Calculated properties

PBEsol+SOC run on WAlB (Cmcm) finished: highest phonon energy = 96 meV
PBEsol+SOC run on YScZn₂Sn₂ (#194) finished: highest phonon energy = 29 meV
PBEsol on HSE06 bands+SOC run on MgAl2O4 spinel (Fd-3m), holes finished: highest phonon energy = 106 meV
DFT-r2SCAN run on Ca₂NiPdZn (#44) finished: highest phonon energy = 29 meV
PBEsol on HSE06 bands+SOC run on zinc-blende AlAs, hole transport finished: highest phonon energy = 49 meV
DFT-r2SCAN run on PrTl (Pm-3m) finished: highest phonon energy = 17 meV
DFT-r2SCAN run on Mo₃B₂ (#127) finished: highest phonon energy = 78 meV
PBEsol on HSE06 bands+SOC run on BeTe (F-43m), holes finished: highest phonon energy = 66 meV